* free-standing wurtzite (P6_3mc) AlN(0001) slab with 7 cation layers, 2×2 cell of 33 Å², terminated by 3 OH⁻ (positive face) and 3 H⁺ (negative face), with 1 Al replaced by Ga in the surface cation layer at the positive face: r2SCAN+rVV10 (remark: not checked against measurements) average change in bond vectors upon doping, cation layer 1 counted from the polarization-positive face 0.07 Å, average change in bond vectors upon doping, cation layer 2 counted from the polarization-positive face 0.03 Å, average change in bond vectors upon doping, cation layer 3 counted from the polarization-positive face 0.01 Å, average change in bond vectors upon doping, cation layer 4 counted from the polarization-positive face 0.00 Å, average change in bond vectors upon doping, cation layer 5 counted from the polarization-positive face 0.00 Å, average change in bond vectors upon doping, cation layer 6 counted from the polarization-positive face 0.00 Å
* free-standing rs-MgO(100) (bulk space group Fm-3m, thickness of 7 cation layers), 3x3 cell, bare film, Ca-doped at 1 Mg sites, cell area 79 Å², dopants in the 2nd cation layer: r2SCAN+rVV10 (remark: not checked against measurements) mean change on doping in the bond vectors of cation layer 1, counted from the face near the dopants 0.04 Å, mean change on doping in the bond vectors of cation layer 2, counted from the face near the dopants 0.05 Å, mean change on doping in the bond vectors of cation layer 3, counted from the face near the dopants 0.02 Å, mean change on doping in the bond vectors of cation layer 4, counted from the face near the dopants 0.01 Å, mean change on doping in the bond vectors of cation layer 5, counted from the face near the dopants 0.00 Å, mean change on doping in the bond vectors of cation layer 6, counted from the face near the dopants 0.00 Å
* freestanding ZrO2 membrane with (100) faces and 6 cation layers, derived from the polar oIII polymorph (Pca2_1), polar axis [001], bare (1×2) slab, 1 Ba on Zr sites and 1 oxygen vacancy per 51 Å², dopants in the 2nd cation layer: r2SCAN+rVV10 (remark: not checked against measurements; includes a lasting rearrangement of the host) mean change on doping in the bond vectors of cation layer 1, counted from the face near the dopants 0.65 Å, mean change on doping in the bond vectors of cation layer 2, counted from the face near the dopants 0.61 Å, mean change on doping in the bond vectors of cation layer 3, counted from the face near the dopants 0.17 Å, mean change on doping in the bond vectors of cation layer 4, counted from the face near the dopants 0.04 Å, mean change on doping in the bond vectors of cation layer 5, counted from the face near the dopants 0.02 Å, mean change on doping in the bond vectors of cation layer 6, counted from the face near the dopants 0.01 Å
* a free-standing (001) film of 6 cation layers cut from polar orthorhombic (Pca21) Hf0.5Zr0.5O2, polar axis c, Hf and Zr in alternate planes, 1×2 cell, with 2 × (OH⁻ added on the positive face and H⁺ added on the negative face), doped with 1 Ge for Hf per 53 Å² cell, dopants in the outermost cation layer at the polarization's negative face: r2SCAN+rVV10 (remark: not checked against measurements; includes a lasting rearrangement of the host) average change in bond vectors upon doping, cation layer 1 counted from the polarization-positive face 0.01 Å, average change in bond vectors upon doping, cation layer 2 counted from the polarization-positive face 0.01 Å, average change in bond vectors upon doping, cation layer 3 counted from the polarization-positive face 0.02 Å, average change in bond vectors upon doping, cation layer 4 counted from the polarization-positive face 0.06 Å, average change in bond vectors upon doping, cation layer 5 counted from the polarization-positive face 0.30 Å, average change in bond vectors upon doping, cation layer 6 counted from the polarization-positive face 0.64 Å
* a free-standing (101) film of 6 cation layers cut from tetragonal (P42/nmc) HfO2, indexed on a 3.6 × 3.6 × 5.2 Å cell, bare, doped with 1 Al for Hf and 1 F for O per 45 Å² cell, dopants in the middle layers: r2SCAN+rVV10 (remark: not checked against measurements; the doped film is only metastable) average bond-vector distortion on doping, cation layer 1 from the surface, two-face average 0.16 Å, average bond-vector distortion on doping, cation layer 2 from the surface, two-face average 0.17 Å, average bond-vector distortion on doping, cation layer 3 from the surface, two-face average 0.22 Å
* free-standing (101) slab of tetragonal (P42/nmc) ZrO2 with 6 cation layers, indexed on a 3.6 × 3.6 × 5.2 Å cell, bare, doped with 1 N for O and 1 F for O per 45 Å² cell, dopants in the middle layers: r2SCAN+rVV10 (remark: not checked against measurements) average bond-vector distortion on doping, cation layer 1 from the surface, two-face average 0.09 Å, average bond-vector distortion on doping, cation layer 2 from the surface, two-face average 0.06 Å, average bond-vector distortion on doping, cation layer 3 from the surface, two-face average 0.10 Å
* free-standing (101) slab of tetragonal (P42/nmc) HfO2 with 6 cation layers, Miller indices referred to the 3.6 × 3.6 × 5.2 Å cell, unpassivated, 1 Ce_Hf per 45 Å² surface cell, dopants in the second cation layer: r2SCAN+rVV10 (remark: not checked against measurements; the doped film is only metastable) mean change on doping in the bond vectors of cation layer 1, counted from the face near the dopants 0.26 Å, mean change on doping in the bond vectors of cation layer 2, counted from the face near the dopants 0.17 Å, mean change on doping in the bond vectors of cation layer 3, counted from the face near the dopants 0.07 Å, mean change on doping in the bond vectors of cation layer 4, counted from the face near the dopants 0.03 Å, mean change on doping in the bond vectors of cation layer 5, counted from the face near the dopants 0.01 Å, mean change on doping in the bond vectors of cation layer 6, counted from the face near the dopants 0.01 Å
* free-standing (101) slab of tetragonal (P42/nmc) ZrO2 with 6 cation layers, indexed on a 3.6 × 3.6 × 5.2 Å cell, with 2 H2O taken up on each face, doped with 1 Al for Zr and 1 interstitial H per 45 Å² cell, dopants in the middle layers: r2SCAN+rVV10 (remark: not checked against measurements; the doped film is only metastable) average bond-vector distortion on doping, cation layer 1 from the surface, two-face average 0.15 Å, average bond-vector distortion on doping, cation layer 2 from the surface, two-face average 0.14 Å, average bond-vector distortion on doping, cation layer 3 from the surface, two-face average 0.19 Å
* a free-standing (101) film of 6 cation layers cut from tetragonal (P42/nmc) ZrO2, indexed on a 3.6 × 3.6 × 5.2 Å cell, bare, doped with 1 Nb for Zr and 1 N for O per 45 Å² cell, dopants in the middle layers: r2SCAN+rVV10 (remark: not checked against measurements) average bond-vector distortion on doping, cation layer 1 from the surface, two-face average 0.05 Å, average bond-vector distortion on doping, cation layer 2 from the surface, two-face average 0.06 Å, average bond-vector distortion on doping, cation layer 3 from the surface, two-face average 0.12 Å
* freestanding Hf0.5Zr0.5O2 membrane with (001) faces and 6 cation layers, derived from the polar oIII polymorph (Pca2_1), polar axis c, Hf and Zr in alternate planes, 1×2 cell, with 2 × (OH⁻ added on the positive face and H⁺ added on the negative face), doped with 1 Ce for Hf per 53 Å² cell, dopants in the middle layers: r2SCAN+rVV10 (remark: not checked against measurements) average change in bond vectors upon doping, cation layer 1 counted from the polarization-positive face 0.01 Å, average change in bond vectors upon doping, cation layer 2 counted from the polarization-positive face 0.01 Å, average change in bond vectors upon doping, cation layer 3 counted from the polarization-positive face 0.04 Å, average change in bond vectors upon doping, cation layer 4 counted from the polarization-positive face 0.11 Å, average change in bond vectors upon doping, cation layer 5 counted from the polarization-positive face 0.10 Å, average change in bond vectors upon doping, cation layer 6 counted from the polarization-positive face 0.05 Å
* freestanding Hf0.5Zr0.5O2 membrane with (100) faces and 6 cation layers, derived from the polar oIII polymorph (Pca2_1), c the polar axis, planes alternately Hf and Zr, 1×2 in-plane supercell, bare, 2 Hf replaced by Sc and 1 missing O per 51 Å² cell, dopants in the middle layers: r2SCAN+rVV10 (remark: not checked against measurements; the doped film is only metastable) mean Δ bond vector, doped vs undoped, cation layer 1 from the face with the higher undoped vacuum level 0.34 Å, mean Δ bond vector, doped vs undoped, cation layer 2 from the face with the higher undoped vacuum level 0.42 Å, mean Δ bond vector, doped vs undoped, cation layer 3 from the face with the higher undoped vacuum level 0.39 Å, mean Δ bond vector, doped vs undoped, cation layer 4 from the face with the higher undoped vacuum level 0.11 Å, mean Δ bond vector, doped vs undoped, cation layer 5 from the face with the higher undoped vacuum level 0.04 Å, mean Δ bond vector, doped vs undoped, cation layer 6 from the face with the higher undoped vacuum level 0.03 Å
* vacuum-separated HfO2 (001) slab containing 6 cation layers and constructed from the monoclinic structure (space group P21/c), 2×1 cell, bare, doped with 1 N for O and 1 F for O per 53 Å² cell, dopants in the second cation layer: r2SCAN+rVV10 (remark: not checked against measurements) mean change on doping in the bond vectors of cation layer 1, counted from the face near the dopants 0.08 Å, mean change on doping in the bond vectors of cation layer 2, counted from the face near the dopants 0.13 Å, mean change on doping in the bond vectors of cation layer 3, counted from the face near the dopants 0.04 Å, mean change on doping in the bond vectors of cation layer 4, counted from the face near the dopants 0.01 Å, mean change on doping in the bond vectors of cation layer 5, counted from the face near the dopants 0.00 Å, mean change on doping in the bond vectors of cation layer 6, counted from the face near the dopants 0.00 Å
* freestanding ZrO2 membrane with (010) faces and 6 cation layers, derived from the polar oIII polymorph (Pca2_1), polar axis [001], bare (2×1) slab, 2 Gd on Zr sites and 1 oxygen vacancy per 54 Å², dopants in the 2nd cation layer: r2SCAN+rVV10 (remark: not checked against measurements; the doped film is only metastable) mean change on doping in the bond vectors of cation layer 1, counted from the face near the dopants 0.26 Å, mean change on doping in the bond vectors of cation layer 2, counted from the face near the dopants 0.61 Å, mean change on doping in the bond vectors of cation layer 3, counted from the face near the dopants 0.41 Å, mean change on doping in the bond vectors of cation layer 4, counted from the face near the dopants 0.11 Å, mean change on doping in the bond vectors of cation layer 5, counted from the face near the dopants 0.05 Å, mean change on doping in the bond vectors of cation layer 6, counted from the face near the dopants 0.02 Å
* vacuum-separated Hf0.5Zr0.5O2 (-111) slab containing 6 cation layers and constructed from the monoclinic structure (space group P21/c), Hf and Zr in alternate planes, with 2 H2O taken up on each face, doped with 1 Si for Hf per 44 Å² cell, dopants in the middle layers: r2SCAN+rVV10 (remark: not checked against measurements; sensitive to the arrangement of H) mean Δ bond vector, doped vs undoped, cation layer 1 from the face with the higher undoped vacuum level 0.06 Å, mean Δ bond vector, doped vs undoped, cation layer 2 from the face with the higher undoped vacuum level 0.13 Å, mean Δ bond vector, doped vs undoped, cation layer 3 from the face with the higher undoped vacuum level 0.42 Å, mean Δ bond vector, doped vs undoped, cation layer 4 from the face with the higher undoped vacuum level 0.16 Å, mean Δ bond vector, doped vs undoped, cation layer 5 from the face with the higher undoped vacuum level 0.06 Å, mean Δ bond vector, doped vs undoped, cation layer 6 from the face with the higher undoped vacuum level 0.04 Å
* a free-standing (-111) film of 6 cation layers cut from monoclinic (P21/c) Hf0.5Zr0.5O2, Hf and Zr in alternate planes, with 2 H2O taken up on each face, doped with 2 N for O and 1 O vacancy per 44 Å² cell, dopants in the outermost cation layer at the face with the higher vacuum level before doping: r2SCAN+rVV10 (remark: not checked against measurements; sensitive to the arrangement of H) mean Δ bond vector, doped vs undoped, cation layer 1 from the face with the higher undoped vacuum level 0.34 Å, mean Δ bond vector, doped vs undoped, cation layer 2 from the face with the higher undoped vacuum level 0.06 Å, mean Δ bond vector, doped vs undoped, cation layer 3 from the face with the higher undoped vacuum level 0.02 Å, mean Δ bond vector, doped vs undoped, cation layer 4 from the face with the higher undoped vacuum level 0.01 Å, mean Δ bond vector, doped vs undoped, cation layer 5 from the face with the higher undoped vacuum level 0.00 Å, mean Δ bond vector, doped vs undoped, cation layer 6 from the face with the higher undoped vacuum level 0.00 Å
* a free-standing (111) film of 6 cation layers cut from monoclinic (P21/c) HfO2, bare, doped with 1 Si for Hf per 49 Å² cell, dopants in the second cation layer: r2SCAN+rVV10 (remark: not checked against measurements) mean change on doping in the bond vectors of cation layer 1, counted from the face near the dopants 0.27 Å, mean change on doping in the bond vectors of cation layer 2, counted from the face near the dopants 0.34 Å, mean change on doping in the bond vectors of cation layer 3, counted from the face near the dopants 0.13 Å, mean change on doping in the bond vectors of cation layer 4, counted from the face near the dopants 0.05 Å, mean change on doping in the bond vectors of cation layer 5, counted from the face near the dopants 0.03 Å, mean change on doping in the bond vectors of cation layer 6, counted from the face near the dopants 0.01 Å
* freestanding HfO2 membrane with (100) faces and 6 cation layers, derived from the polar oIII polymorph (Pca2_1), c-polar, 1×2 surface cell (51 Å²), clean faces, 2 Sc_Hf + 1 V_O, in the middle of the film: r2SCAN+rVV10 (remark: not checked against measurements; the doped film is only metastable) average bond-vector distortion on doping, cation layer 1 from the surface, two-face average 0.19 Å, average bond-vector distortion on doping, cation layer 2 from the surface, two-face average 0.22 Å, average bond-vector distortion on doping, cation layer 3 from the surface, two-face average 0.23 Å
* a free-standing (-111) film of 6 cation layers cut from monoclinic (P21/c) HfO2, with 2 H2O taken up on each face, doped with 2 Gd for Hf and 1 O vacancy per 44 Å² cell, dopants in the middle layers: r2SCAN+rVV10 (remark: not checked against measurements) average bond-vector distortion on doping, cation layer 1 from the surface, two-face average 0.07 Å, average bond-vector distortion on doping, cation layer 2 from the surface, two-face average 0.12 Å, average bond-vector distortion on doping, cation layer 3 from the surface, two-face average 0.29 Å
* free-standing (101) slab of tetragonal (P42/nmc) ZrO2 with 6 cation layers, indexed on a 3.6 × 3.6 × 5.2 Å cell, with 2 H2O taken up on each face, doped with 1 Ti for Zr per 45 Å² cell, dopants in the second cation layer: r2SCAN+rVV10 (remark: not checked against measurements) mean change on doping in the bond vectors of cation layer 1, counted from the face near the dopants 0.45 Å, mean change on doping in the bond vectors of cation layer 2, counted from the face near the dopants 0.22 Å, mean change on doping in the bond vectors of cation layer 3, counted from the face near the dopants 0.10 Å, mean change on doping in the bond vectors of cation layer 4, counted from the face near the dopants 0.04 Å, mean change on doping in the bond vectors of cation layer 5, counted from the face near the dopants 0.01 Å, mean change on doping in the bond vectors of cation layer 6, counted from the face near the dopants 0.01 Å
* free-standing (101) slab of tetragonal (P42/nmc) Hf0.5Zr0.5O2 with 6 cation layers, indexed on a 3.6 × 3.6 × 5.2 Å cell, Hf/Zr in alternating planes, bare, 2 Y_Hf + 1 V_O per 45 Å² cell, dopants in the middle layers: r2SCAN+rVV10 (remark: not checked against measurements; the doped film is only metastable) average bond-vector distortion on doping, cation layer 1 from the surface, two-face average 0.20 Å, average bond-vector distortion on doping, cation layer 2 from the surface, two-face average 0.28 Å, average bond-vector distortion on doping, cation layer 3 from the surface, two-face average 0.23 Å
* vacuum-separated Hf0.5Zr0.5O2 (001) slab containing 6 cation layers and constructed from the monoclinic structure (space group P21/c), Hf–Zr plane-alternated film, 2×1 periodicity, bare, 2 Gd_Hf and 1 V_O per cell of area 53 Å², dopants in the middle layers: r2SCAN+rVV10 (remark: not checked against measurements) mean Δ bond vector, doped vs undoped, cation layer 1 from the face with the higher undoped vacuum level 0.29 Å, mean Δ bond vector, doped vs undoped, cation layer 2 from the face with the higher undoped vacuum level 0.49 Å, mean Δ bond vector, doped vs undoped, cation layer 3 from the face with the higher undoped vacuum level 0.50 Å, mean Δ bond vector, doped vs undoped, cation layer 4 from the face with the higher undoped vacuum level 0.18 Å, mean Δ bond vector, doped vs undoped, cation layer 5 from the face with the higher undoped vacuum level 0.09 Å, mean Δ bond vector, doped vs undoped, cation layer 6 from the face with the higher undoped vacuum level 0.05 Å